{"formula": "VAl₃ (vanadium trialuminide)", "sg": "I4/mmm, no. 139", "case": "mode I cleavage on (110), D0₂₂, cleaved between planes 1.32 Å apart, Al-terminated on one face and V+Al-terminated on the other", "xc": "r²SCAN+rVV10 on r²SCAN geometries", "remark": "not checked against measurements; r2SCAN probably overstates the clean faces' magnetism", "Griffith work of fracture after relaxation in a 1×1 in-plane cell (both fracture surfaces together) [J/m2]": 4.33, "ideal work of separation W_sep to create two unrelaxed surfaces [J/m2]": 4.50, "rigid-block cohesive strength estimated at the separation of maximum traction in r2SCAN [GPa]": 30.6}
{"formula": "ZnTe (zinc telluride)", "sg": "F-43m, no. 216", "case": "under uniaxial tension along [100], all other stress components relaxed", "xc": "RPBE", "remark": "past the first instability in r2SCAN", "Cauchy stress at 30% tensile strain [GPa]": 11.5, "Cauchy stress at 32.5% tensile strain [GPa]": 12.0, "Cauchy stress at 35% tensile strain [GPa]": 12.4, "Cauchy stress at 37.5% tensile strain [GPa]": 12.7, "Cauchy stress at 40% tensile strain [GPa]": 12.9, "Cauchy stress at 42.5% tensile strain [GPa]": 12.9}
{"formula": "zincblende Ge₀.₅Si₀.₅", "case": "Hf(Si), ordered host, defect in charge state 0", "xc": "PBEsol (partly with r²SCAN force constants) + T-matrix", "remark": "not checked against measurements; from a small supercell, whose images affect the defect strongly; the real, disordered material conducts heat much less well", "lowest phonon scattering resonance frequency (sharp or broad) from phase-shift analysis [THz]": 1.4}
{"formula": "fluorinated monoclinic HfO₂ (-111) with 18.3 fluorine atoms per square nanometre, after 4.6 replacements per square nanometre of an O atom by 2 fluorine atoms", "case": "one impact of a neutral 25 eV Ar atom, incidence along the normal, b = 1.35 Å to F at height 1.2 Å above the top and b = 1.67 Å to F at height 1.0 Å above the top, aimed 0.1 Å from the highest Hf atom, slab at 0 K, depths referenced to the host's highest atom, positive below, negative above", "xc": "r²SCAN molecular dynamics", "remark": "the total energy wasn't well conserved; one trajectory, not a mean", "kinetic energy of the substrate at t = 42.8 fs [eV]": 11.97, "kinetic energy of the substrate at t = 53.2 fs [eV]": 9.47, "kinetic energy of the substrate at t = 64 fs [eV]": 8.31, "kinetic energy of the substrate at t = 74.9 fs [eV]": 9.06, "kinetic energy of the substrate at t = 115.3 fs [eV]": 8.89, "kinetic energy of the substrate at t = 407.6 fs [eV]": 6.02}
{"formula": "cubic indium(III) oxide", "case": "Ag(In), charge -1, spin 1/2, on the In site with 6 O at a mean 2.19 Å, about C2 symmetry, nucleus: In with 6 O at 2.09 to 2.22 Å, 3.43 Å from the atom with the most spin, mean of 2 alike", "xc": "HSE06", "remark": "the isotropic part lacks core polarization", "¹¹⁵In HFC tensor principal value closest to zero [MHz]": -17.2, "intermediate-magnitude principal value of the ¹¹⁵In hyperfine tensor [MHz]": -18.0, "¹¹⁵In HFC tensor principal value of greatest magnitude [MHz]": -18.6}
{"formula": "amorphous In-Ga-Zn-O (In:Ga:Zn = 1:3:2)", "case": "O atom (bonded to 2 Ga and 1 Zn; 1.96 Å from the defect) at interstitial H (charge -1; as a hydroxyl; nearest metals Zn at 2.6 Å, Zn at 2.7 Å, Ga at 2.7 Å, In at 2.8 Å and Ga at 2.9 Å)", "xc": "HSE06 on r²SCAN geometries", "remark": "such values missed their lab check; a learned potential made the glass; metals trap two of the electrons, and in HSE06 such forms are almost never as stable as charge +1", "¹⁷O quadrupolar coupling constant C_Q [MHz]": 5.33}
{"formula": "RuCl4 adsorbed on Ru(0001) precovered with 7.9 CO per nm²", "case": "1.02 nm² cell", "xc": "optB88-vdW//rev-vdW-DF2", "remark": "the same calculation in rev-vdW-DF2 missed its lab check on clean surfaces", "chemisorption or physisorption energy (negative if bound) [eV]": -3.85}
{"formula": "the reaction Al(N(CH3)2)* → Al* + N(CH3)2* on Al/Ru-terminated RuAl(110)", "xc": "harmonic transition-state theory on RPBE//rev-vdW-DF2", "log10 k_fwd (s⁻¹) at 200 °C": -3.6, "log10 k_fwd (s⁻¹) at 300 °C": -1.0, "log10 k_fwd (s⁻¹) at 400 °C": 0.8, "log10 of the reverse rate constant in s⁻¹ at 300 °C, per site at unit coverages": 9.3}
{"formula": "sublimation 1/2 Sr2(iPr-guan)4(s) → SrC18H40N6(g)", "case": "molecular crystal, sp. gr. P-1, Z(primitive) = 2", "xc": "r²SCAN+rVV10//rev-vdW-DF2", "remark": "the same calculation in rev-vdW-DF2 missed its lab check on differences between like compounds", "static-lattice sublimation energy [kJ mol⁻¹]": 214.9, "approximate solid-to-gas enthalpy change at 298 K (static energy change − 2RT) [kJ mol⁻¹]": 210.0}
{"formula": "Ga₂O₃ with an amorphous structure", "case": "Ga atom (bonded to 4 O; to 5 O without the defect; 2.20 Å from the defect) at an O vacancy holding two H (charge +2; as one H on metal and a hydroxyl; the missing O was bonded to 3 Ga; nearest metals Ga at 1.8 Å, Ga at 1.8 Å, Ga at 2.3 Å, Ga at 2.9 Å and Ga at 3.3 Å)", "xc": "LAK on r²SCAN geometries", "remark": "such values missed their lab check; a learned potential made the glass", "⁷¹Ga quadrupolar coupling constant C_Q [MHz]": 14.4}
{"formula": "ordered Hf₀.₅Zr₀.₅O₂", "sg": "Pc, no. 7", "case": "Ga(Hf)–v(O) center, polar orthorhombic phase, Hf and Zr in alternate (001) planes, charge +2, spin 1/2, on the O site with 2 Hf and 1 Zr at a mean 2.11 Å, about C1 symmetry, nucleus: O with 1 Ga at 2.01 Å, 1 Zr at 2.32 Å and 1 Hf at 2.41 Å, with the most spin", "xc": "PBEsol on HSE06 geometries", "isotropic ¹⁷O hyperfine constant A_iso [MHz]": -28.0, "¹⁷O anisotropic hfi parameter (A∥ − a)/2 [MHz]": -93.3, "¹⁷O nuclear quadrupole coupling e²Qq/h [MHz]": -8.37, "net unpaired spin inside the atomic Voronoi polyhedron [electrons]": 0.631}
{"formula": "heteroepitaxial Si₀.₅Ge₀.₅ on Si(001) constrained to the substrate's in-plane lattice constant", "case": "Si atom (bonded to 2 Si at 2.37 to 2.50 Å and 1 Ge at 2.42 Å; 2.0 Å from the defect's centre; 2.1 Å into the Si0.5Ge0.5 from the interface) at a Ge vacancy (charge -1; spin moment 1 μB; 3.5 Å into the Si0.5Ge0.5 from the interface) in a stack", "xc": "HSE06 ΔSCF", "remark": "atoms' shifts narrowly missed their lab check; one small model of the interface; the mean of any spin-split line; includes a move of the unpaired electrons, which photoemission may not show; the frozen core made Si's shifts 12% too large in test molecules", "Si 2p binding energy shift referenced to the average in the interior of defect-free Si₀.₅Ge₀.₅ [eV]": -0.10}
{"formula": "ordered Sc₀.₁₂₅Al₀.₈₇₅N", "sg": "Cm, no. 8", "case": "Ir(Sc), ordered alloy", "xc": "DD-RSH-CAM", "ZPL position for hole capture by a center of charge 0 [eV]": 3.00, "structural relaxation energy after a defect of charge 0 captures a hole [eV]": 0.70, "average vibrational quantum for hole capture by a center of charge 0 [meV]": 81, "lower limit of the Huang-Rhys parameter for hole capture at q = 0": 8.6, "classical barrier ΔEb for non-radiative hole capture in the 0 charge state [eV]": 1.90, "peak emission energy Eem for hole capture at charge 0 (if radiative) [eV]": 2.31}
{"formula": "BH₂OC(CH₃)(CHC(CH₃)(O))* → BH₂* + acac* on Mo(110)", "case": "acac: acetylacetonate", "xc": "harmonic transition-state theory on optB88-vdW//rev-vdW-DF2", "remark": "the same calculation in rev-vdW-DF2 missed its lab check on barriers; a lower, chelated state may have been missed", "log10 k_fwd (s⁻¹) at 200 °C": 8.8, "log10 k_fwd (s⁻¹) at 300 °C": 9.7, "log10 k_fwd (s⁻¹) at 400 °C": 10.3}
{"formula": "hexagonal lanthana", "sg": "P-3m1, no. 164", "case": "Hf(La)–v(La) center, most stable configuration of each charge state", "xc": "HSE06", "remark": "not checked against measurements", "defect relaxation volume in charge state -2 at EF = E_VBM [Å3]": 7.0, "relaxation volume of the defect with charge -2, electron chemical potential at the CBM [Å3]": 5.3, "dΔE_f/dε for (001) in-plane biaxial strain (positive in tension), q = -2, εF = 0 at the VBM [meV/%]": -22, "minimum ∂E_form/∂ε over orientations, uniaxial tension along [100] with lateral relaxation, charge state -2, Fermi level at Ev [meV/%]": -23, "max ∂E_form/∂ε for [100] uniaxial stress, tension positive, maximum taken over orientations, charge state q = -2, εF = VBM [meV/%]": 19}
{"formula": "brookite-type TiO₂ with 2 In on the Ti sublattice and 1 vacancy on the O sublattice per 16 formula units", "case": "most stable of the configurations tested, unstressed", "xc": "r²SCAN+rVV10", "remark": "this method missed its lab check; the rutile cell can't hold a distortion that may lower it; these methods wrongly put other TiO2 phases below rutile; the brookite cell's phonons weren't tested", "E_rel (rutile reference) [meV per formula unit]": -6.7}